Simulation summary

Ti3VC2P2 (P3m1), Nb substituting for vanadium (Nb(V)), 1 in 4
functional: BEEF-vdW
remark: doubtful: it includes the strain energy of another functional's geometry
substitutional energy: -0.17 eV